DFT results

According to r2SCAN meta-GGA, the point defect As_Zn in zincite (ZnO) (charge +1, atom: As with 3 O at 1.84 Å, part of the defect) has a net Bader charge on As in the ground state of 1.68 e.
At the r2SCAN meta-GGA level, the point defect Ti_Ga in ZB GaAs (charge +1, atom: As with 1 Ti at 2.47 Å and 3 Ga at 2.49 Å, 2.5 Å from the defect) shows a net Bader charge on As in the ground state of -0.86 e and an As Bader charge variation ΔQ with respect to the perfect lattice of -0.19 e.
At the r2SCAN meta-GGA level, As replacing Si at a stacking fault with (0001) fault plane in TaSi2 in P6222, #180 (with a shift of 1/6[2-1-10]) shows a Bader charge of As at the site nearest the fault plane of -0.83 e, a shortest interatomic distance from As at the site adjacent to the fault plane (closest site) of 2.613 Å, a Bader charge of As far from the fault of -0.84 e, a distance between As and its closest neighboring atom, far from the fault of 2.603 Å and a ΔV_rel at a site remote from the fault plane of 2.3 Å³.
At the r2SCAN meta-GGA level, As on N's site at the I1 stacking fault on (0001) in AlN in P63mc (charge 0) shows a Bader charge of As at the site nearest the fault plane of -2.30 e, a shortest interatomic distance from As at the site adjacent to the fault plane (closest site) of 2.232 Å, a Bader charge of As far from the fault of -2.31 e, a distance between As and its closest neighboring atom, far from the fault of 2.228 Å and a ΔV_rel at a site remote from the fault plane of 17.8 Å³.
According to r2SCAN meta-GGA, the As_Si-F_O complex in low quartz (SiO2) (charge 0, atom: As with 3 O at 1.75 to 1.79 Å, part of the defect) has a net Bader charge on As in the ground state of 1.79 e.
According to r2SCAN (VASP), As_Si at the (111) intrinsic stacking fault in SiC in F-43m, #216 (charge +1) has a Bader charge of As at the site nearest the fault plane of 1.3 e, a minimum As–C separation for the site nearest the fault plane of 1.928 Å, an off-center displacement of As at the site closest to the fault plane of 0.00 Å, a Bader charge of As far from the fault of 1.3 e, a smallest arsenic–carbon separation well away from the fault of 1.928 Å and an As off-site displacement (far from the fault plane) of 0.00 Å.
At the r2SCAN meta-GGA level, the point defect Zr_Ga in CuAu-I ordered InGaAs2 (In and Ga in alternate (001) planes (the real alloy is mostly random), charge +1, atom: As with 1 Ga at 2.49 Å, 1 Zr at 2.60 Å and 2 In at 2.66 Å, 2.6 Å from the defect) shows a net Bader charge on As in the ground state of -0.94 e and an As Bader charge variation ΔQ with respect to the perfect lattice of -0.25 e.
At the r2SCAN meta-GGA level, the As_N-As_N complex in wurtzite GaN in P63mc, #186 (charge 0, atom: As with 4 Ga at 2.24 to 2.27 Å, part of the defect) shows a net Bader charge on As in the ground state of -0.93 e.